Calculations on Cd<sub>3</sub>Mg<sub>2</sub>Ca in P4/mmm with MACE-MPA-0 (machine-learned potential) yield a volume of 23.8 Å^3/atom.

Calculations on KGeO<sub>6</sub>I in P312 with WC yield a minimum optical phonon frequency ω<sub>min</sub> at the Γ point (imaginary modes negative) of 105.6 cm⁻¹.

With DFT-r2SCAN, we obtain for BaMgAu2Al2 in P-3m1 a volume of 23.2 Å^3/atom.

With SevenNet-l3i5 (machine-learned potential), we obtain for LaAgMo2O8 in I-4 a minimum optical phonon frequency ω<sub>min</sub> at the Γ point (imaginary modes negative) of 60.08 cm⁻¹.